{"formula": "P vacancy near the Al₂O₃/In-terminated InP(001) interface", "case": "1.9 Å into the InP from interface 2, the lower cation-terminated (001) face of InP against Al2O3, at a site bonded to 4 In", "xc": "DFT-HSE06", "remark": "one site in one model; a metastable level; the defect moves or rebonds away from this site; includes a wider rearrangement of the stack; this method missed its lab check", "defect transition level (+3/+2) above E_V of InP [eV]": 1.12, "E_C − E_t (+3/+2, InP) [eV]": 0.21, "E_t − E_v (+3/+2), a-Al₂O₃ [eV]": 2.41, "E_CBM(a-Al₂O₃) − ε(+3/+2) [eV]": 3.03, "defect transition level (+2/+1) above E_V of InP [eV]": 0.97, "E_C − E_t (+2/+1, InP) [eV]": 0.35}